Computed values

Q: What does transition-state theory on ωB97M-V//r²SCAN+rVV10 give for the reaction [C4H9O3P]H* + Hf(MeCp)2Me(OMe) → [C4H9O3P]Hf(MeCp)2(OMe)* + CH4 (Hf(MeCp)2Me(OMe) = methoxo(methyl)bis(methylcyclopentadienyl)hafnium) at a full inhibitor layer of butylphosphonic acid (bound by BuPO3H2 + OH* → PC4H10O3* + H2O; 3.4 per nm²) on non-crystalline SiO<sub>2</sub> with 4.1 surface OH groups per square nanometer (lateral cell area 1.45 nm², under 10 Pa of gas) (remark: not checked against measurements; a spectator ligand has slipped on or left its metal; from a constrained structure, not a true saddle; one patch of a glass that a learned potential made; the separated products may be too high; the slab has a lower form; the top may be a constrained point on the way into the layer; with estimated vibrations)?
A: The base-10 logarithm of the per-site net rate in s⁻¹ at 150 °C, assuming no competing reactions is -7.5, the base-10 logarithm of the per-site net rate in s⁻¹ at 250 °C, assuming no competing reactions is -6.8 and the base-10 logarithm of the per-site net rate in s⁻¹ at 350 °C, assuming no competing reactions is -6.3.

Task: estimate the transition-state theory on rev-vdW-DF2//r²SCAN+rVV10 result for the reaction NH2* + Si(OH)(OtBu)3 → C12H27O4Si* + NH3 (Si(OH)(OtBu)3 = tris(tert-butoxy)(hydroxy)silane) on amorphous Si<sub>3</sub>N<sub>4</sub> surface with 4.3 NH<sub>2</sub> nm⁻² and 4.3 NH nm⁻² (lateral cell area 1.16 nm², under 10 Pa of gas) (remark: this method missed its lab check on sticking probabilities; a lower path may exist; crowded by its periodic images; its edge-sharing tetrahedra may be unusually reactive; one patch of a glass that a learned potential made; the slab has a lower form; with estimated vibrations).
Answer: base-10 logarithm of the per-site net rate in s⁻¹ at 150 °C, assuming no competing reactions -3.6, base-10 logarithm of the per-site net rate in s⁻¹ at 250 °C, assuming no competing reactions -3.8, base-10 logarithm of the per-site net rate in s⁻¹ at 350 °C, assuming no competing reactions -3.9 and base-10 logarithm of the per-site net rate in s⁻¹ at 450 °C, assuming no competing reactions -4.0

Task: estimate the transition-state theory on rev-vdW-DF2//r²SCAN+rVV10 result for the reaction Hf(OtBu)4 → Hf(OtBu)3* + OtBu* (Hf(OtBu)4 = tetrakis(tert-butoxo)hafnium) at a full inhibitor layer of bis(dimethylamino)dimethylsilane (bound by SiMe2(NMe2)2 → SiC6H17N2* + ½ H2; 1.9 per nm²) on clean Ru(0001) surface (lateral cell area 1.57 nm², under 10 Pa of gas) (remark: not checked against measurements; from a constrained structure, not a true saddle; the final products' energy is unknown; the inhibitors move aside, over an unknown barrier; with estimated vibrations).
Answer: base-10 logarithm of the per-site net rate in s⁻¹ at 150 °C, assuming no competing reactions -47.9, base-10 logarithm of the per-site net rate in s⁻¹ at 250 °C, assuming no competing reactions -39.8 and base-10 logarithm of the per-site net rate in s⁻¹ at 350 °C, assuming no competing reactions -34.2